Within DD-RSH-CAM, the Cu_Ga defect in delafossite CuGaO2 (remark: further charges may be stable) is found to have a trap level Et − Ev (-/0) of 0.22 eV and a trap depth Ec − Et (-/0) of 2.95 eV.